{"formula": "low-density a-InGaZnO₄ model with ρ = 4.75 g·cm⁻³", "case": "O atom (of a hydroxyl; neighbours Zn at 2.00 Å (which has 3 O), Zn at 2.04 Å (5 O); H at 0.968 Å; 0.97 Å from the defect) at interstitial H (charge -1; as a hydroxyl; nearest metals Zn at 2.5 Å, Zn at 2.5 Å, Zn at 3.2 Å, Ga at 3.6 Å and In at 3.6 Å)", "xc": "DFT (r2SCAN)", "remark": "such values missed their lab check; a learned potential made the glass; metals trap two of the electrons, and in HSE06 such forms are almost never as stable as charge +1", "¹⁷O C_Q [MHz]": -6.89, "electric field gradient asymmetry parameter": 0.35}
{"formula": "surface reaction CCHC(C)O_ads → CCHCO_ads + C_ads over Ru(101̄5)", "xc": "optB88-vdW//rev-vdW-DF2", "remark": "not checked against measurements", "ΔE_rxn (species adsorbed separately) [eV]": 0.19}
{"formula": "thermal ALD recipe for IrSi (pulse order: Ir(CO)2Cp, Si₃H₈) on IrSi(011) with Si surface termination (b < a < c cell)", "case": "doses: 10 Pa for 2 s then 100 Pa for 10 s, with 5 s purges", "xc": "a mean-field microkinetic model on rev-vdW-DF2 (worse than guessing on published processes)", "remark": "this model missed its lab check; growth from the precursor alone may be false; the precursor already loosens a ligand as it lands; the model has no sink for the precursor's carbon, so any that stays limits growth; no growth of IrSi, with solid SiC favoured; that may be false, as this functional puts deposition too far uphill; not yet steady", "net Ir loading per cycle at T = 200 °C [atoms/nm²]": 0.0067, "net Si loading per cycle at T = 200 °C [atoms/nm²]": 0.011}
{"formula": "outward diffusion of N at the ferromagnetic Co(0001) surface", "case": "nitrogen at 2.1 atoms/nm², resurfacing from the most favorable site at most 2.15 Å deep to the most favorable surface site", "xc": "rev-vdW-DF2 + harmonic transition-state theory", "decimal logarithm of the rate constant k in reciprocal seconds at 200 °C": 7.3, "decimal logarithm of the rate constant k in reciprocal seconds at 300 °C": 8.2, "decimal logarithm of the rate constant k in reciprocal seconds at 400 °C": 8.9}
{"formula": "amorphous In-Ga-Zn oxide (In:Ga:Zn = 1:1:2)", "case": "Zn atom (bonded to 5 O; 2.61 Å from the defect) at interstitial H (charge -1; as a hydroxyl; nearest metals In at 2.5 Å, In at 2.6 Å, Zn at 2.6 Å, Zn at 2.8 Å and In at 2.9 Å)", "xc": "LAK on r²SCAN geometries", "remark": "such values missed their lab check; a learned potential made the glass; metals trap two of the electrons, and in HSE06 such forms are almost never as stable as charge +1", "nuclear quadrupole coupling constant C_Q of ⁶⁷Zn [MHz]": 15.2}
{"formula": "α-cristobalite SiO₂(101) surface with 4.9 single silanol groups per nm²", "case": "band of the bend of OH bonded to Hf and Si (mixed with the Si-O stretch of O bonded to Hf and Si; 2 modes per cell) at the reacting site after the step O-HfCl3* + NH3 → O-HfCl2(NH2)* + HCl (earlier: HfCl4 binds at O-H and loses Cl as HCl), 1.6 nm² surface cell", "xc": "r²SCAN+rVV10", "remark": "the product may have lower forms", "fraction of the band's vibrational character from the assigned motion [%]": 44}
{"formula": "aqueous cleavage of the Si-O bond of Si(OH)3-OPO(OH)2 (a cluster model of phosphosilicate glass) by F⁻", "case": "with 3 extra explicit water molecules and 1 M etchant, via an associative route", "xc": "LC-ωPBE-D3(BJ)/SMD//B3LYP-D4", "remark": "this method missed its lab check", "ΔG of the reactant complex vs. separated reactants (25 °C) [kJ mol⁻¹]": -26.4, "free energy of TS1 (Si–F formation with H transfer) relative to the isolated reactants at 25 °C [kJ mol⁻¹]": 3.5, "G_rel of the intermediate (adduct, 25 °C, separated reactants as reference) [kJ mol⁻¹]": -31.8, "free energy of the second transition state (Si–O bond breaking) relative to the isolated reactants at 25 °C [kJ mol⁻¹]": -21.5, "ΔG of the product complex vs. separated reactants (25 °C) [kJ mol⁻¹]": -36.9}
{"formula": "single In adatom on clean InP(110)", "xc": "r²SCAN+rVV10", "nearest-neighbor P distance at the saddle point of the minimum-barrier hop [angstrom]": 2.83, "perpendicular height at the transition state for the most favourable hop, referenced to the clean surface's highest atom [angstrom]": 1.47, "Bader charge at the saddle point for the most favorable hop [e]": 0.39, "unsigned Hirshfeld spin moment of the adatom in the transition state for the easiest hop [Bohr magnetons]": 0.40}
{"formula": "nickel disilicide (NiSi₂)", "case": "type-B ledge (close-packed, with a triangular microfacet as its riser) on the (111)-oriented surface, fluorite phase, stoichiometric monolayer step from vicinal (110), unreconstructed 4.4 Å terraces topped by an intact Si-Ni-Si triple layer, PBEsol-preferred edge termination at the middle of the chemical potential range, its most undercoordinated atom Ni with 6 neighbors", "xc": "RPBE on rescaled PBEsol geometries", "remark": "such dipoles came out smaller than the few measured ones", "dipole moment per step-edge period μ_step (positive for a work function decrease) [D]": -0.023}
{"formula": "gas-phase reaction PH2(OtBu) → PH2(OH) + Me2C=CH2", "xc": "PBE0-D3(BJ)", "magnitude of the imaginary frequency at the transition state [1/cm]": 1275, "RTS(C-H) for bond breaking [angstrom]": 1.260, "RTS(O-C) for bond breaking [angstrom]": 2.226, "forming O-H bond length in the transition state [angstrom]": 1.391}
{"formula": "diamond cubic Si", "sg": "Fd-3m", "case": "Tl on Si's site, charge 0, spin 1/2, about C3v symmetry, nucleus: Si with 4 Si at 2.35 to 2.36 Å, 7.89 Å from the atom with the most spin, mean of 3 alike", "xc": "hybrid DFT (HSE06)", "remark": "probably depends on the cell's size", "atomic spin population (Voronoi partitioning) [electrons]": 0.011, "net p-electron spin within the atom's projector augmented-wave sphere [electrons]": 0.005, "d-orbital spin population in the atom's PAW sphere [electrons]": 0.001}
{"formula": "CF₂ on Ir(111)", "xc": "optB88-vdW//rev-vdW-DF2", "remark": "the same calculation in rev-vdW-DF2 missed its lab check", "formation energy w.r.t. HF(g) + CH₄(g) + H₂(g) [eV]": 1.81}
{"formula": "the reaction CHNCH* → HCN* + CH* on Al/Co-terminated CoAl(110)", "xc": "r²SCAN+rVV10//rev-vdW-DF2", "remark": "the same calculation in rev-vdW-DF2 missed its lab check; the energy of spin polarization is rev-vdW-DF2's; the slab's lower magnetic state isn't used", "activation energy (Ea) relative to the adsorbed reactant state [eV]": 0.46}
{"formula": "isolated neutral Ti–In atom pair", "case": "lowest state found, impact parameter b = 0, vs. Ecm", "xc": "scalar-relativistic LDA", "remark": "not checked against measurements", "closest-approach distance at 1 eV [angstrom]": 1.982, "closest-approach distance at 3 eV [angstrom]": 1.864, "closest-approach distance at 10 eV [angstrom]": 1.642, "closest-approach distance at 30 eV [angstrom]": 1.386, "closest-approach distance at 100 eV [angstrom]": 1.093, "closest-approach distance at 300 eV [angstrom]": 0.833}
{"formula": "isolated neutral P–Tc atom pair", "case": "lowest state found, E(AB) − E(A) − E(B)", "xc": "scalar-relativistic CCSD(T)", "remark": "not checked against measurements", "interatomic potential energy U(r) at r = 1.1 Å [eV]": 64.35, "interatomic potential energy U(r) at r = 1.2 Å [eV]": 39.78, "interatomic potential energy U(r) at r = 1.3 Å [eV]": 24.47, "interatomic potential energy U(r) at r = 1.4 Å [eV]": 14.05, "interatomic potential energy U(r) at r = 1.5 Å [eV]": 7.295, "interatomic potential energy U(r) at r = 1.6 Å [eV]": 2.937}
{"formula": "single H atom on freestanding pristine hexagonal 2L-SiO₂", "xc": "RPBE-D3(0) on r²SCAN+rVV10 geometries", "remark": "barely checked against measurements", "adsorption energy E_ads at the most favourable site (referenced to the free atom, positive means bound) [eV]": 0.12, "energy relative to ½ H2 (at its deepest site) [eV]": 2.16}
{"formula": "cobalt disilicide (CoSi₂)", "sg": "Fm3̄m, cubic", "case": "free-standing (111) nanofilm (thickness 0.61 nm), atomic layers: 6, termination: Si on Co (both surfaces), as-cut outer layer spacing: 0.77 Å, adsorbate: H (ordered, top surface), coverage: 8.2 atoms/nm²", "xc": "PBEsol on rescaled r²SCAN geometries", "remark": "this method missed its lab check on elements' work functions", "WF (avg. of top and bottom faces) [eV]": 4.69}
{"formula": "a-Si₃N₄ with 4.3 NH₂/nm² and 4.3 NH/nm²", "case": "Mo(CO)6 adsorbed on a full inhibitor layer of CF3COOH (bound by CF3COOH + NH2* → C2O2F3* + NH3; 3.4 per nm²), less one molecule per cell,, surface cell area 1.16 nm²", "xc": "transition-state theory on r²SCAN+rVV10", "remark": "not checked against measurements; one patch of a glass that a learned potential made; the slab has a lower form; with estimated vibrations", "activation energy of non-dissociative desorption at 250 °C (Arrhenius) [eV]": 0.58, "log10 of the pre-exponential factor for molecular desorption in s⁻¹ at 250 °C": 16.4, "log10 of the molecular desorption rate constant in s⁻¹ at 150 °C": 9.5, "log10 of the molecular desorption rate constant in s⁻¹ at 250 °C": 10.9, "log10 of the molecular desorption rate constant in s⁻¹ at 350 °C": 11.7}
{"formula": "ordered In₀.₇₅Al₀.₂₅As", "sg": "P4̄3m, cubic", "case": "B_{As} defect, ordered phase of the alloy", "xc": "r²SCAN+rVV10", "boron Bader net charge at a total defect charge of 0 [e]": -1.17, "boron Bader net charge at a total defect charge of -1 [e]": -1.25, "boron Bader net charge at a total defect charge of -2 [e]": -1.31}
{"formula": "gas-phase electron-impact dissociative ionization CH₃CHF + e⁻ → CH₃CH⁺ (rearranged) + F + 2e⁻", "case": "parent molecule: 1-fluoroethyl radical", "xc": "PBE0-D3(BJ)//ωB97X-D3(BJ)", "remark": "not checked against measurements", "Eth (thermochemical, 0 K) [eV]": 12.55}
{"formula": "surface step SiIOC(CH₃)(CHC(CH₃)(O))* → acac* + SiI* on the Co/Si-terminated CoSi(100) surface", "case": "acac: acetylacetonate", "xc": "RPBE//rev-vdW-DF2", "remark": "not checked against measurements; close to its periodic image, so may depend on the cell's size", "ΔE_rxn (species adsorbed separately) [eV]": 0.02}
{"formula": "amorphous Ga-Zn oxide (Ga:Zn = 1:2)", "case": "Zn atom (bonded to 4 O; 3.20 Å from the defect) at an O vacancy holding one H (charge +1; as H on metal; the missing O was bonded to 4 Zn; nearest metals Zn at 1.8 Å, Zn at 2.0 Å, Zn at 2.5 Å, Zn at 3.0 Å and Ga at 3.0 Å)", "xc": "LAK on r²SCAN geometries", "remark": "such values missed their lab check; a learned potential made the glass", "nuclear quadrupole coupling constant C_Q of ⁶⁷Zn [MHz]": 25.6}
{"formula": "LiAu₃Sn₄", "sg": "P6₃mc, hexagonal", "case": "r2SCAN-relaxed structure", "xc": "hybrid DFT (HSE06)", "resistivity–mean free path product for transport along a, constant-λ approximation [×10⁻¹⁶ Ω m²]": 16.2, "product of bulk resistivity and electron mean free path for current along c, with constant mean free path [×10⁻¹⁶ Ω m²]": 36.7, "resistivity scaling figure of merit ρλ (constant-λ approximation, from orientation-averaged σ) [×10⁻¹⁶ Ω m²]": 19.9}
{"formula": "polar orthorhombic (Pca21) ZrO₂ with Gd on 12.5% of the cation sites and Ta on 12.5% of the cation sites", "case": "unstressed, disorder represented by a single Zr₂₄Gd₄Ta₄O₆₄ quasirandom cell", "xc": "r²SCAN+rVV10", "mean Gd charge state from Bader partitioning, positive for electron loss [e]": 2.21, "mean Zr charge state from Bader partitioning, positive for electron loss [e]": 2.69, "mean Ta charge state from Bader partitioning, positive for electron loss [e]": 3.03, "mean O charge state from Bader partitioning, positive for electron loss [e]": -1.34}